DFT results

At the optB88-vdW//rev-vdW-DF2 level, the reaction IrO(MeCp)* → Ir(MeCp)* + O* on Ir(211) (remark: the same calculation in rev-vdW-DF2 missed its lab check) shows a forward activation barrier from the adsorbed reactant of 0.34 eV.
According to rev-vdW-DF2, AlCl$_{2}$* dissociation to AlCl* + Cl* at the (111) surface of molybdenum (remark: this method missed its lab check) has a forward activation barrier from the adsorbed reactant of 0.16 eV.
At the RPBE//rev-vdW-DF2 level, splitting of RuCl2(CO)2* into RuCl2(CO)* and CO* on the (0001) face of ruthenium with preadsorbed oxygen at 9.8 × 10¹⁴ cm⁻² (1.02 nm² cell) (remark: the barrier may be too high, as the path starts above the reactants' lowest state) shows a forward activation barrier from the adsorbed reactant of 0.98 eV and a change in apparent activation energy relative to the clean surface, both measured from the gas phase of 3.00 eV.
According to RPBE//rev-vdW-DF2, the reaction cyclo[CH(SiH)CHCHCHCH]* → cyclo[CH(Si)CHCHCHCH]* + H* on Si-terminated hexagonal MoSi2(10-11) has a forward activation barrier from the adsorbed reactant of 0.14 eV.
At the optB88-vdW//rev-vdW-DF2 level, the transfer of one bromine atom from adsorbed MoO$_{2}$Br to the Mo/N-terminated β-Mo$_{2}$N(001) surface to leave adsorbed MoO$_{2}$ (remark: the same calculation in rev-vdW-DF2 missed its lab check; the barrier may be too low, as DFT didn't follow the whole path) shows a forward activation barrier from the adsorbed reactant of 0.58 eV.
According to optB88-vdW//rev-vdW-DF2, splitting of Rh(C2H5)Cl2* into co-products RhCl2* and C2H5* on the (111) face of rhodium (remark: the same calculation in rev-vdW-DF2 missed its lab check) has a forward activation barrier from the adsorbed reactant of 0.55 eV.
At the RPBE//rev-vdW-DF2 level, CH$_{2}$CH(a) → CH$_{2}$C(a) + H(a) on RhAl(110)-Al/Rh shows a forward activation barrier from the adsorbed reactant of 0.63 eV.
At the RPBE//rev-vdW-DF2 level, the reaction CH3F* → CH3* + F* on Si-terminated NiSi2(111) (remark: a structure isn't fully relaxed) shows a forward activation barrier from the adsorbed reactant of 0.81 eV and a TS energy vs. gas-phase reactant of 0.88 eV.